Computed values

Formula & Symmetry & Case & Theory & Remark & Result \\
\hline
wurtzite GaN & P63mc & Be on Ga's site next to a vacancy of Ga, net spin 2 μB at charge 0 and 3 μB at charge -1 & DFT (r2SCAN) & the same atoms are lower as another defect; may be a broken-symmetry spin state; the spin is unsure; this method missed its lab check & ε(0/−1) − E_v 0.43 eV; E_c − ε(0/−1) 1.94 eV \\
InAl3P4 & P-43m & interstitial Ni, an ordered alloy & hybrid DFT (HSE06) & a lower state may be missing; less sure for a partly filled d or f shell; a charge may not be stable; the host's gap may be too narrow; this method missed its lab check & ε(+2/+1) − E_v 0.02 eV; E_c − ε(+2/+1) 2.38 eV \\